Computed values

PBEsol+Gutzwiller predicts that tetragonal SrNiN [P42/mmc] has a ratio of the Gutzwiller effective mass to the band mass of 1.17, a Sommerfeld constant per mole of formula units from the Gutzwiller method of 3.9 mJ/(mol K²) and a r.m.s. on-site magnetic moment per Cartesian component at the largest-moment site (Gutzwiller method) of 1.00 μ_B.